Relaxed structures from a DFT study of Ar at the Σ9 (221)[1-10] symmetric tilt grain boundary in bcc Mo

They can include metastable forms and reference structures, such as a clean host or a free molecule. Learned potentials proposed many of the starting structures, and made any amorphous part.

A slab (1 Ar and 144 Mo atoms), relaxed in r2SCAN with the first 21 atoms held:
145
Lattice="6.6838 6.6838 0 -6.6838 6.6838 0 0 0 37.46" pbc="T T F"
Mo -2.228 5.254 17.166
Mo 2.228 5.254 17.166
Mo 0 11.938 17.166
Mo -4.456 6.879 17.912
Mo 0 6.879 17.912
Mo 4.456 6.879 17.912
Mo 0 1.674 18.195
Mo -2.228 8.359 18.195
Mo 2.228 8.358 18.195
Mo 0 4.345 19.529
Mo -2.228 5.859 19.489
Mo 2.228 5.86 19.489
Mo -2.228 11.029 19.529
Mo 2.228 11.029 19.529
Mo 0 12.543 19.489
Mo -2.228 2.831 19.951
Mo 2.228 2.831 19.951
Mo 0 9.515 19.951
Mo 0 1.417 20.765
Mo -2.228 8.102 20.765
Mo 2.228 8.101 20.765
Mo 0 0.93 6.494
Mo -2.228 7.613 6.494
Mo 2.228 7.613 6.494
Mo -2.228 2.351 6.952
Mo 2.228 2.351 6.952
Mo 0 9.034 6.952
Mo 0 3.865 7.424
Mo -2.228 10.549 7.424
Mo 2.228 10.549 7.424
Mo -2.228 5.331 7.859
Mo 2.228 5.331 7.859
Mo 0 12.015 7.859
Mo -4.456 6.793 8.299
Mo 0 6.793 8.299
Mo 4.456 6.793 8.299
Mo 0 1.589 8.868
Mo -2.228 8.273 8.868
Mo 2.228 8.273 8.868
Mo -2.228 3.066 9.406
Mo 2.228 3.067 9.406
Mo 0 9.75 9.406
Mo -4.456 4.557 9.911
Mo 0 4.557 9.911
Mo 4.456 4.557 9.911
Mo -2.228 6.05 10.45
Mo 2.228 6.05 10.45
Mo 0 12.734 10.45
Mo -4.456 7.54 10.977
Mo 0 7.54 10.977
Mo 4.456 7.54 10.977
Mo 0 2.345 11.538
Mo -2.228 9.029 11.538
Mo 2.228 9.029 11.538
Mo -2.228 3.833 12.051
Mo 2.228 3.834 12.051
Mo 0 10.517 12.051
Mo -4.456 5.326 12.56
Mo 0 5.326 12.56
Mo 4.456 5.326 12.56
Mo 0 0.123 13.098
Mo -2.228 6.807 13.098
Mo 2.228 6.807 13.098
Mo -4.456 8.284 13.627
Mo 0 8.284 13.627
Mo 4.456 8.284 13.627
Mo 0 3.094 14.129
Mo -2.228 9.778 14.129
Mo 2.228 9.778 14.129
Mo -2.228 4.568 14.645
Mo 2.228 4.568 14.645
Mo 0 11.252 14.645
Mo -4.456 6.059 15.197
Mo 0 6.059 15.197
Mo 4.456 6.059 15.197
Mo 0 0.858 15.712
Mo -2.228 7.542 15.712
Mo 2.228 7.542 15.712
Mo -2.228 2.339 16.265
Mo 2.228 2.339 16.265
Mo 0 9.023 16.265
Mo 0 3.828 16.749
Mo -2.228 10.512 16.748
Mo 2.228 10.511 16.749
Mo -4.456 6.591 21.269
Mo 0 6.591 21.269
Mo 4.456 6.591 21.269
Mo -2.228 5.025 21.813
Mo 2.228 5.025 21.812
Mo 0 11.709 21.813
Mo 0 3.574 22.231
Mo -2.228 10.258 22.231
Mo 2.228 10.258 22.23
Mo -4.456 8.778 22.796
Mo 0 8.778 22.796
Mo 4.456 8.778 22.795
Mo 0 0.629 23.349
Mo -2.228 7.313 23.349
Mo 2.228 7.313 23.348
Mo -4.456 5.81 23.847
Mo 0 5.81 23.847
Mo 4.456 5.81 23.847
Mo -2.228 4.325 24.363
Mo 2.228 4.325 24.363
Mo 0 11.009 24.363
Mo 0 2.848 24.899
Mo -2.228 9.532 24.899
Mo 2.228 9.532 24.899
Mo -4.456 8.042 25.413
Mo 0 8.041 25.413
Mo 4.456 8.041 25.413
Mo -2.228 6.549 25.931
Mo 2.228 6.548 25.934
Mo 0 13.233 25.931
Mo -4.456 5.06 26.486
Mo 0 5.06 26.486
Mo 4.456 5.06 26.486
Mo -2.228 3.569 27.018
Mo 2.228 3.57 27.018
Mo 0.001 10.253 27.018
Mo 0.001 2.081 27.55
Mo -2.228 8.765 27.55
Mo 2.228 8.764 27.551
Mo -4.456 7.27 28.06
Mo 0 7.27 28.061
Mo 4.456 7.27 28.061
Mo -2.228 5.794 28.596
Mo 2.228 5.795 28.591
Mo 0.001 12.478 28.596
Mo 0 4.313 29.165
Mo -2.228 10.997 29.165
Mo 2.228 10.996 29.168
Mo -2.227 2.854 29.606
Mo 2.228 2.858 29.608
Mo -0.001 9.538 29.606
Mo 0.001 1.388 30.042
Mo -2.229 8.072 30.042
Mo 2.228 8.069 30.039
Mo -4.456 6.565 30.513
Mo 0.001 6.558 30.512
Mo 4.455 6.558 30.512
Mo -2.228 5.137 30.967
Mo 2.228 5.128 30.978
Mo 0.001 11.821 30.967
Ar 2.213 4.435 34.087

A slab (1 Ar and 144 Mo atoms), relaxed in r2SCAN with the first 21 atoms held:
145
Lattice="6.6838 6.6838 0 -6.6838 6.6838 0 0 0 37.46" pbc="T T F"
Mo -2.228 5.254 17.166
Mo 2.228 5.254 17.166
Mo 0 11.938 17.166
Mo -4.456 6.879 17.912
Mo 0 6.879 17.912
Mo 4.456 6.879 17.912
Mo 0 1.674 18.195
Mo -2.228 8.359 18.195
Mo 2.228 8.358 18.195
Mo 0 4.345 19.529
Mo -2.228 5.859 19.489
Mo 2.228 5.86 19.489
Mo -2.228 11.029 19.529
Mo 2.228 11.029 19.529
Mo 0 12.543 19.489
Mo -2.228 2.831 19.951
Mo 2.228 2.831 19.951
Mo 0 9.515 19.951
Mo 0 1.417 20.765
Mo -2.228 8.102 20.765
Mo 2.228 8.101 20.765
Mo 0 0.929 6.494
Mo -2.228 7.613 6.494
Mo 2.228 7.613 6.494
Mo -2.228 2.35 6.952
Mo 2.228 2.35 6.952
Mo 0 9.034 6.952
Mo 0 3.865 7.424
Mo -2.228 10.549 7.424
Mo 2.228 10.549 7.424
Mo -2.228 5.331 7.859
Mo 2.228 5.331 7.859
Mo 0 12.015 7.859
Mo -4.456 6.792 8.299
Mo 0 6.792 8.299
Mo 4.456 6.792 8.299
Mo 0 1.589 8.868
Mo -2.228 8.273 8.868
Mo 2.228 8.273 8.868
Mo -2.228 3.066 9.406
Mo 2.228 3.066 9.406
Mo 0 9.75 9.406
Mo -4.456 4.557 9.911
Mo 0 4.557 9.911
Mo 4.456 4.557 9.911
Mo -2.228 6.05 10.45
Mo 2.228 6.05 10.45
Mo 0 12.734 10.45
Mo -4.456 7.539 10.977
Mo 0 7.539 10.977
Mo 4.456 7.539 10.977
Mo 0 2.345 11.538
Mo -2.228 9.029 11.538
Mo 2.228 9.029 11.538
Mo -2.228 3.833 12.051
Mo 2.228 3.833 12.051
Mo 0 10.517 12.051
Mo -4.456 5.326 12.56
Mo 0 5.326 12.56
Mo 4.456 5.326 12.56
Mo 0 0.123 13.098
Mo -2.228 6.807 13.098
Mo 2.228 6.807 13.098
Mo -4.456 8.284 13.627
Mo 0 8.284 13.627
Mo 4.456 8.284 13.627
Mo 0 3.094 14.129
Mo -2.228 9.778 14.129
Mo 2.228 9.778 14.129
Mo -2.228 4.568 14.645
Mo 2.228 4.568 14.645
Mo 0 11.252 14.645
Mo -4.456 6.059 15.197
Mo 0 6.059 15.197
Mo 4.456 6.059 15.197
Mo 0 0.858 15.712
Mo -2.228 7.542 15.712
Mo 2.228 7.542 15.712
Mo -2.228 2.339 16.265
Mo 2.228 2.338 16.265
Mo 0 9.023 16.265
Mo 0 3.828 16.749
Mo -2.228 10.512 16.748
Mo 2.228 10.511 16.749
Mo -4.456 6.59 21.269
Mo 0 6.591 21.269
Mo 4.456 6.591 21.269
Mo -2.228 5.025 21.813
Mo 2.228 5.025 21.812
Mo 0 11.709 21.813
Mo 0 3.574 22.231
Mo -2.228 10.258 22.231
Mo 2.228 10.258 22.23
Mo -4.456 8.778 22.796
Mo 0 8.778 22.795
Mo 4.456 8.778 22.796
Mo 0 0.629 23.349
Mo -2.228 7.313 23.349
Mo 2.228 7.313 23.348
Mo -4.456 5.81 23.847
Mo 0.001 5.81 23.847
Mo 4.456 5.81 23.847
Mo -2.228 4.325 24.362
Mo 2.228 4.325 24.363
Mo 0.001 11.009 24.363
Mo 0 2.848 24.899
Mo -2.227 9.531 24.899
Mo 2.228 9.531 24.899
Mo -4.455 8.042 25.413
Mo 0 8.041 25.413
Mo 4.457 8.041 25.413
Mo -2.228 6.549 25.931
Mo 2.229 6.548 25.934
Mo 0 13.233 25.931
Mo -4.455 5.06 26.486
Mo 0 5.06 26.485
Mo 4.457 5.06 26.486
Mo -2.228 3.569 27.018
Mo 2.229 3.57 27.018
Mo 0.001 10.253 27.018
Mo 0.001 2.081 27.55
Mo -2.228 8.765 27.55
Mo 2.229 8.764 27.551
Mo -4.455 7.27 28.06
Mo 0.001 7.27 28.06
Mo 4.457 7.269 28.062
Mo -2.227 5.794 28.596
Mo 2.228 5.795 28.592
Mo 0.002 12.478 28.596
Mo 0.001 4.313 29.165
Mo -2.228 10.997 29.166
Mo 2.228 10.996 29.168
Mo -2.227 2.854 29.606
Mo 2.228 2.858 29.608
Mo 0 9.538 29.605
Mo 0.002 1.388 30.043
Mo -2.228 8.071 30.042
Mo 2.228 8.069 30.039
Mo -4.455 6.564 30.513
Mo 0.003 6.557 30.513
Mo 4.457 6.558 30.51
Mo -2.227 5.135 30.967
Mo 2.22 5.127 30.978
Mo 0.003 11.821 30.966
Ar 2.558 4.371 34.071

A slab (1 Ar and 143 Mo atoms), relaxed in r2SCAN with the first 21 atoms held:
144
Lattice="6.6838 6.6838 0 -6.6838 6.6838 0 0 0 37.46" pbc="T T F"
Mo -2.228 5.254 17.166
Mo 2.228 5.254 17.166
Mo 0 11.938 17.166
Mo -4.456 6.879 17.912
Mo 0 6.879 17.912
Mo 4.456 6.879 17.912
Mo 0 1.674 18.195
Mo -2.228 8.359 18.195
Mo 2.228 8.358 18.195
Mo 0 4.345 19.529
Mo -2.228 5.859 19.489
Mo 2.228 5.86 19.489
Mo -2.228 11.029 19.529
Mo 2.228 11.029 19.529
Mo 0 12.543 19.489
Mo -2.228 2.831 19.951
Mo 2.228 2.831 19.951
Mo 0 9.515 19.951
Mo 0 1.417 20.765
Mo -2.228 8.102 20.765
Mo 2.228 8.101 20.765
Mo -0.008 0.941 6.507
Mo 2.228 7.54 6.538
Mo -2.22 7.625 6.507
Mo -2.202 2.293 6.982
Mo 2.228 2.375 6.979
Mo -0.026 8.977 6.982
Mo 0 3.865 7.438
Mo -2.228 10.549 7.438
Mo -2.177 5.366 7.897
Mo 2.228 5.359 7.855
Mo -0.051 12.05 7.897
Mo -0.031 6.797 8.326
Mo 4.487 6.797 8.326
Mo -4.456 6.779 8.36
Mo 0.011 1.604 8.882
Mo -2.239 8.288 8.882
Mo 2.228 8.286 8.856
Mo -2.257 3.068 9.393
Mo 2.228 3.071 9.434
Mo 0.03 9.752 9.393
Mo -4.456 4.563 9.876
Mo 0.015 4.554 9.927
Mo 4.441 4.554 9.927
Mo -2.227 6.045 10.448
Mo 2.228 6.066 10.449
Mo -0.001 12.729 10.448
Mo -4.456 7.541 10.982
Mo -0.004 7.543 10.984
Mo 4.46 7.543 10.984
Mo -0.009 2.348 11.539
Mo -2.219 9.032 11.539
Mo 2.228 9.036 11.529
Mo -2.228 3.835 12.044
Mo 0 10.519 12.044
Mo 2.228 3.827 12.064
Mo -4.456 5.317 12.54
Mo 0.006 5.326 12.564
Mo 4.45 5.326 12.564
Mo 0.003 0.122 13.098
Mo -2.231 6.806 13.098
Mo 2.228 6.813 13.095
Mo -4.456 8.28 13.626
Mo 0.003 8.286 13.63
Mo 4.453 8.286 13.63
Mo -0.006 3.094 14.133
Mo -2.222 9.778 14.133
Mo 2.228 9.781 14.123
Mo -2.232 4.571 14.64
Mo 2.228 4.566 14.647
Mo 0.004 11.255 14.64
Mo -4.456 6.063 15.206
Mo 0.001 6.06 15.198
Mo 4.455 6.06 15.198
Mo 0 0.859 15.712
Mo -2.228 7.543 15.712
Mo 2.228 7.543 15.712
Mo -2.229 2.34 16.267
Mo 2.228 2.341 16.267
Mo 0.001 9.024 16.267
Mo -0.002 3.827 16.749
Mo -2.226 10.511 16.749
Mo 2.228 10.511 16.748
Mo -4.456 6.591 21.269
Mo 0 6.59 21.27
Mo 4.456 6.59 21.27
Mo -2.227 5.025 21.812
Mo 2.228 5.025 21.813
Mo 0 11.709 21.812
Mo 0 3.573 22.231
Mo -2.228 10.257 22.231
Mo 2.228 10.258 22.23
Mo -4.456 8.777 22.796
Mo 0 8.778 22.796
Mo 4.456 8.778 22.796
Mo 0 0.628 23.349
Mo -2.228 7.312 23.349
Mo 2.228 7.313 23.349
Mo -4.456 5.809 23.847
Mo 0 5.81 23.847
Mo 4.456 5.81 23.847
Mo -2.228 4.324 24.363
Mo 2.228 4.325 24.362
Mo 0 11.008 24.363
Mo 0 2.847 24.899
Mo -2.228 9.531 24.899
Mo 2.228 9.531 24.899
Mo -4.456 8.041 25.413
Mo 0 8.041 25.414
Mo 4.456 8.041 25.414
Mo -2.228 6.548 25.931
Mo 2.228 6.548 25.931
Mo 0 13.232 25.931
Mo -4.456 5.059 26.486
Mo 0 5.059 26.486
Mo 4.456 5.06 26.486
Mo -2.228 3.569 27.018
Mo 2.228 3.569 27.018
Mo 0 10.253 27.018
Mo 0 2.08 27.55
Mo -2.228 8.764 27.55
Mo 2.228 8.764 27.55
Mo -4.456 7.269 28.061
Mo 0 7.269 28.06
Mo 4.456 7.269 28.06
Mo -2.228 5.793 28.597
Mo 2.228 5.794 28.597
Mo 0 12.477 28.597
Mo 0 4.312 29.167
Mo -2.228 10.996 29.167
Mo 2.228 10.996 29.166
Mo -2.228 2.854 29.606
Mo 2.228 2.855 29.606
Mo 0 9.538 29.606
Mo 0 1.387 30.042
Mo -2.228 8.071 30.042
Mo 2.228 8.07 30.041
Mo -4.456 6.56 30.511
Mo 0 6.559 30.512
Mo 4.457 6.559 30.512
Mo -2.226 5.133 30.969
Mo 2.228 5.133 30.969
Mo -0.001 11.817 30.969
Ar 2.264 9.824 34.052

A slab (144 Mo atoms), relaxed in r2SCAN with the first 21 atoms held:
144
Lattice="6.6838 6.6838 0 -6.6838 6.6838 0 0 0 37.46" pbc="T T F"
Mo -2.228 5.254 17.166
Mo 2.228 5.254 17.166
Mo 0 11.938 17.166
Mo -4.456 6.879 17.912
Mo 0 6.879 17.912
Mo 4.456 6.879 17.912
Mo 0 1.674 18.195
Mo -2.228 8.359 18.195
Mo 2.228 8.358 18.195
Mo 0 4.345 19.529
Mo -2.228 5.859 19.489
Mo 2.228 5.86 19.489
Mo -2.228 11.029 19.529
Mo 2.228 11.029 19.529
Mo 0 12.543 19.489
Mo -2.228 2.831 19.951
Mo 2.228 2.831 19.951
Mo 0 9.515 19.951
Mo 0 1.417 20.765
Mo -2.228 8.102 20.765
Mo 2.228 8.101 20.765
Mo -0.008 0.941 6.507
Mo 2.228 7.54 6.538
Mo -2.22 7.624 6.507
Mo -2.202 2.293 6.982
Mo 2.228 2.374 6.98
Mo -0.026 8.977 6.982
Mo 0 3.865 7.438
Mo -2.228 10.549 7.438
Mo -2.177 5.366 7.897
Mo 2.228 5.359 7.854
Mo -0.051 12.05 7.897
Mo -0.031 6.796 8.326
Mo 4.487 6.796 8.326
Mo -4.456 6.779 8.36
Mo 0.011 1.604 8.882
Mo -2.239 8.287 8.882
Mo 2.228 8.286 8.856
Mo -2.257 3.068 9.393
Mo 2.228 3.07 9.434
Mo 0.03 9.752 9.393
Mo -4.456 4.563 9.876
Mo 0.015 4.554 9.927
Mo 4.441 4.554 9.927
Mo -2.227 6.045 10.448
Mo 2.228 6.066 10.449
Mo -0.001 12.729 10.448
Mo -4.456 7.541 10.982
Mo -0.004 7.543 10.984
Mo 4.46 7.543 10.984
Mo -0.009 2.348 11.539
Mo -2.219 9.032 11.539
Mo 2.228 9.036 11.529
Mo -2.228 3.835 12.044
Mo 0 10.519 12.044
Mo 2.228 3.827 12.064
Mo -4.456 5.317 12.54
Mo 0.006 5.326 12.564
Mo 4.45 5.326 12.564
Mo 0.003 0.122 13.098
Mo -2.231 6.805 13.098
Mo 2.228 6.813 13.096
Mo -4.456 8.28 13.626
Mo 0.003 8.285 13.63
Mo 4.453 8.285 13.63
Mo -0.005 3.094 14.133
Mo -2.222 9.778 14.133
Mo 2.228 9.781 14.123
Mo -2.232 4.571 14.64
Mo 2.228 4.566 14.647
Mo 0.005 11.255 14.64
Mo -4.456 6.062 15.205
Mo 0.001 6.06 15.197
Mo 4.455 6.06 15.197
Mo 0 0.859 15.711
Mo -2.228 7.542 15.712
Mo 2.228 7.543 15.712
Mo -2.229 2.339 16.267
Mo 2.228 2.341 16.266
Mo 0.001 9.023 16.267
Mo -0.002 3.828 16.749
Mo -2.226 10.512 16.749
Mo 2.228 10.511 16.748
Mo -4.456 6.593 21.261
Mo 0 6.592 21.268
Mo 4.456 6.592 21.268
Mo -2.231 5.028 21.815
Mo 2.228 5.025 21.814
Mo 0.003 11.712 21.815
Mo 0.002 3.576 22.231
Mo -2.23 10.26 22.231
Mo 2.228 10.259 22.229
Mo -4.456 8.774 22.792
Mo -0.003 8.778 22.798
Mo 4.458 8.778 22.798
Mo -0.001 0.629 23.35
Mo -2.227 7.313 23.35
Mo 2.228 7.314 23.349
Mo -0.001 5.809 23.848
Mo 4.457 5.809 23.848
Mo -4.456 5.809 23.858
Mo -2.222 4.321 24.357
Mo 2.228 4.329 24.369
Mo -0.006 11.005 24.357
Mo 0.006 2.843 24.902
Mo -2.234 9.527 24.903
Mo 2.228 9.531 24.898
Mo -4.456 8.047 25.414
Mo -0.002 8.041 25.417
Mo 4.457 8.041 25.417
Mo -2.223 6.548 25.939
Mo 2.228 6.547 25.93
Mo -0.005 13.232 25.939
Mo -4.456 5.068 26.456
Mo -0.007 5.057 26.488
Mo 4.463 5.057 26.488
Mo -2.22 3.561 27.014
Mo 2.228 3.577 27.029
Mo -0.008 10.245 27.014
Mo 0.005 2.082 27.548
Mo -2.234 8.766 27.548
Mo 2.228 8.766 27.53
Mo -4.456 7.278 28.048
Mo 0.009 7.267 28.076
Mo 4.446 7.267 28.076
Mo -2.24 5.794 28.597
Mo 2.228 5.78 28.581
Mo 0.012 12.477 28.597
Mo 2.228 10.986 29.088
Mo -0.005 4.316 29.189
Mo -2.224 10.999 29.189
Mo 2.228 2.84 29.612
Mo -2.186 2.838 29.65
Mo -0.043 9.521 29.651
Mo 0.003 1.375 30.064
Mo -2.232 8.059 30.064
Mo 2.227 8.079 30.1
Mo 0.023 6.577 30.529
Mo 4.431 6.577 30.529
Mo -4.457 6.573 30.55
Mo -2.324 5.103 31.006
Mo 2.228 5.166 30.958
Mo 0.096 11.786 31.006
Mo 2.228 10.287 31.456

A slab (1 Ar and 143 Mo atoms), relaxed in r2SCAN with the first 21 atoms held:
144
Lattice="6.6838 6.6838 0 -6.6838 6.6838 0 0 0 37.46" pbc="T T F"
Mo -2.228 5.254 17.166
Mo 2.228 5.254 17.166
Mo 0 11.938 17.166
Mo -4.456 6.879 17.912
Mo 0 6.879 17.912
Mo 4.456 6.879 17.912
Mo 0 1.674 18.195
Mo -2.228 8.359 18.195
Mo 2.228 8.358 18.195
Mo 0 4.345 19.529
Mo -2.228 5.859 19.489
Mo 2.228 5.86 19.489
Mo -2.228 11.029 19.529
Mo 2.228 11.029 19.529
Mo 0 12.543 19.489
Mo -2.228 2.831 19.951
Mo 2.228 2.831 19.951
Mo 0 9.515 19.951
Mo 0 1.417 20.765
Mo -2.228 8.102 20.765
Mo 2.228 8.101 20.765
Ar 2.198 10.911 3.829
Mo -0.008 0.942 6.507
Mo 2.228 7.539 6.537
Mo -2.22 7.626 6.507
Mo -2.198 2.293 6.982
Mo 2.228 2.376 6.98
Mo -0.029 8.977 6.982
Mo 0.001 3.867 7.438
Mo -2.229 10.551 7.438
Mo -2.176 5.368 7.898
Mo 2.228 5.362 7.854
Mo -0.051 12.052 7.898
Mo -0.031 6.798 8.326
Mo 4.487 6.798 8.326
Mo -4.456 6.78 8.361
Mo 0.011 1.605 8.882
Mo -2.239 8.289 8.882
Mo 2.228 8.288 8.855
Mo -2.257 3.069 9.393
Mo 2.228 3.071 9.435
Mo 0.029 9.753 9.393
Mo -4.456 4.564 9.876
Mo 0.015 4.555 9.927
Mo 4.441 4.555 9.927
Mo -2.227 6.047 10.448
Mo 2.228 6.067 10.449
Mo -0.001 12.73 10.448
Mo -4.456 7.543 10.982
Mo -0.004 7.544 10.984
Mo 4.46 7.544 10.984
Mo -0.009 2.349 11.539
Mo -2.219 9.033 11.539
Mo 2.228 9.037 11.529
Mo -2.228 3.836 12.044
Mo 0 10.52 12.044
Mo 2.228 3.828 12.064
Mo -4.456 5.318 12.54
Mo 0.006 5.327 12.564
Mo 4.45 5.327 12.564
Mo 0.003 0.123 13.098
Mo -2.231 6.807 13.098
Mo 2.228 6.814 13.096
Mo -4.456 8.281 13.626
Mo 0.003 8.286 13.63
Mo 4.453 8.286 13.63
Mo -0.005 3.095 14.133
Mo -2.222 9.779 14.133
Mo 2.228 9.782 14.123
Mo -2.232 4.572 14.64
Mo 2.228 4.567 14.647
Mo 0.004 11.256 14.64
Mo -4.456 6.063 15.206
Mo 0.001 6.061 15.198
Mo 4.455 6.061 15.198
Mo 0 0.859 15.712
Mo -2.228 7.543 15.712
Mo 2.228 7.543 15.712
Mo -2.229 2.34 16.267
Mo 2.228 2.341 16.267
Mo 0.001 9.024 16.267
Mo -0.002 3.827 16.749
Mo -2.226 10.511 16.749
Mo 2.228 10.511 16.748
Mo -4.456 6.591 21.269
Mo 0 6.59 21.27
Mo 4.456 6.59 21.27
Mo -2.227 5.025 21.812
Mo 2.228 5.025 21.813
Mo 0 11.709 21.812
Mo 0 3.573 22.231
Mo -2.228 10.257 22.231
Mo 2.228 10.258 22.231
Mo -4.456 8.777 22.796
Mo 0 8.778 22.796
Mo 4.456 8.778 22.796
Mo 0 0.628 23.349
Mo -2.228 7.312 23.349
Mo 2.228 7.313 23.349
Mo -4.456 5.809 23.847
Mo 0 5.81 23.847
Mo 4.456 5.81 23.847
Mo -2.228 4.325 24.363
Mo 2.228 4.325 24.363
Mo 0 11.009 24.363
Mo 0 2.848 24.899
Mo -2.228 9.531 24.899
Mo 2.228 9.531 24.899
Mo -4.456 8.041 25.414
Mo 0 8.041 25.414
Mo 4.456 8.041 25.414
Mo -2.228 6.549 25.931
Mo 2.228 6.549 25.931
Mo 0.001 13.232 25.931
Mo -4.456 5.06 26.486
Mo 0 5.06 26.486
Mo 4.456 5.06 26.486
Mo -2.228 3.569 27.018
Mo 2.228 3.569 27.018
Mo 0 10.253 27.018
Mo 0 2.081 27.55
Mo -2.228 8.764 27.55
Mo 2.228 8.765 27.551
Mo -4.456 7.27 28.061
Mo 0 7.27 28.061
Mo 4.456 7.27 28.061
Mo -2.228 5.794 28.596
Mo 2.228 5.794 28.596
Mo 0 12.477 28.596
Mo 0 4.312 29.167
Mo -2.228 10.996 29.167
Mo 2.228 10.996 29.167
Mo -2.228 2.855 29.606
Mo 2.228 2.855 29.606
Mo 0 9.538 29.606
Mo 0 1.388 30.042
Mo -2.228 8.071 30.042
Mo 2.228 8.071 30.042
Mo -4.456 6.56 30.512
Mo 0 6.56 30.512
Mo 4.456 6.56 30.512
Mo -2.228 5.133 30.969
Mo 2.228 5.133 30.969
Mo 0 11.817 30.969

A slab (1 Ar and 143 Mo atoms), relaxed in r2SCAN with the first 21 atoms held:
144
Lattice="6.6838 6.6838 0 -6.6838 6.6838 0 0 0 37.46" pbc="T T F"
Mo -2.228 5.254 17.166
Mo 2.228 5.254 17.166
Mo 0 11.938 17.166
Mo -4.456 6.879 17.912
Mo 0 6.879 17.912
Mo 4.456 6.879 17.912
Mo 0 1.674 18.195
Mo -2.228 8.359 18.195
Mo 2.228 8.358 18.195
Mo 0 4.345 19.529
Mo -2.228 5.859 19.489
Mo 2.228 5.86 19.489
Mo -2.228 11.029 19.529
Mo 2.228 11.029 19.529
Mo 0 12.543 19.489
Mo -2.228 2.831 19.951
Mo 2.228 2.831 19.951
Mo 0 9.515 19.951
Mo 0 1.417 20.765
Mo -2.228 8.102 20.765
Mo 2.228 8.101 20.765
Mo 0 0.929 6.494
Mo -2.228 7.613 6.494
Mo 2.228 7.613 6.494
Mo -2.228 2.35 6.952
Mo 2.228 2.35 6.952
Mo 0 9.034 6.952
Mo 0 3.865 7.424
Mo -2.228 10.549 7.424
Mo 2.228 10.549 7.424
Mo -2.228 5.331 7.859
Mo 2.228 5.331 7.859
Mo 0 12.015 7.859
Mo -4.456 6.792 8.299
Mo 0 6.792 8.299
Mo 4.456 6.792 8.299
Mo 0 1.589 8.869
Mo -2.228 8.272 8.869
Mo 2.228 8.272 8.869
Mo -2.228 3.066 9.406
Mo 2.228 3.066 9.406
Mo 0 9.75 9.406
Mo -4.456 4.557 9.911
Mo 0 4.557 9.911
Mo 4.456 4.557 9.911
Mo -2.228 6.05 10.45
Mo 2.228 6.05 10.45
Mo 0 12.734 10.45
Mo -4.456 7.539 10.977
Mo 0 7.539 10.977
Mo 4.456 7.539 10.977
Mo 0 2.345 11.538
Mo -2.228 9.028 11.538
Mo 2.228 9.028 11.538
Mo -2.228 3.833 12.051
Mo 2.228 3.833 12.051
Mo 0 10.517 12.051
Mo -4.456 5.326 12.56
Mo 0 5.326 12.56
Mo 4.456 5.326 12.56
Mo 0 0.123 13.098
Mo -2.228 6.807 13.098
Mo 2.228 6.807 13.098
Mo -4.456 8.284 13.627
Mo 0 8.284 13.627
Mo 4.456 8.284 13.627
Mo 0 3.094 14.129
Mo -2.228 9.778 14.129
Mo 2.228 9.778 14.129
Mo -2.228 4.568 14.645
Mo 2.228 4.568 14.645
Mo 0 11.252 14.645
Mo -4.456 6.059 15.197
Mo 0 6.059 15.197
Mo 4.456 6.059 15.197
Mo 0 0.858 15.713
Mo -2.228 7.542 15.712
Mo 2.228 7.542 15.712
Mo -2.228 2.339 16.265
Mo 2.228 2.339 16.265
Mo 0 9.023 16.264
Mo 0 3.827 16.749
Mo -2.228 10.511 16.748
Mo 2.228 10.511 16.749
Mo -4.454 6.589 21.265
Mo 0 6.59 21.266
Mo 4.454 6.589 21.265
Mo -2.231 5.024 21.813
Mo 2.231 5.024 21.813
Mo 0 11.711 21.816
Mo 0 3.577 22.235
Mo -2.225 10.258 22.229
Mo 2.225 10.258 22.229
Mo -4.457 8.779 22.793
Mo 0 8.779 22.794
Mo 4.457 8.779 22.792
Mo 0 0.63 23.336
Mo -2.228 7.313 23.348
Mo 2.228 7.313 23.348
Mo 0 5.807 23.84
Mo -4.462 5.815 23.854
Mo 4.462 5.815 23.854
Mo -2.234 4.328 24.361
Mo 2.234 4.328 24.361
Mo 0 11.008 24.369
Mo 0 2.839 24.893
Mo -2.227 9.532 24.892
Mo 2.227 9.532 24.892
Mo -4.461 8.039 25.409
Mo 0 8.041 25.416
Mo 4.461 8.039 25.409
Mo -2.224 6.553 25.927
Mo 2.224 6.553 25.927
Mo 0 13.225 25.967
Mo 0 5.045 26.477
Mo -4.465 5.057 26.497
Mo 4.465 5.058 26.497
Mo -2.232 3.568 27.009
Mo 2.232 3.568 27.009
Mo 0 10.254 27.025
Mo -2.243 8.767 27.534
Mo 2.243 8.767 27.534
Mo 0 2.067 27.566
Mo -4.446 7.265 28.059
Mo 0 7.284 28.062
Mo 4.446 7.265 28.059
Mo -2.225 5.795 28.579
Mo 2.225 5.795 28.579
Mo 0 12.473 28.693
Mo 0 4.316 29.137
Mo -2.196 11.004 29.134
Mo 2.196 11.003 29.134
Mo -2.232 2.877 29.594
Mo 2.232 2.877 29.594
Mo 0 9.521 29.554
Mo 0 1.385 30.014
Mo -2.25 8.068 30.031
Mo 2.25 8.068 30.031
Mo 0 6.544 30.502
Mo -4.378 6.615 30.478
Mo 4.378 6.614 30.478
Mo -2.219 5.116 30.946
Mo 2.219 5.117 30.946
Ar -0.053 11.175 33.555
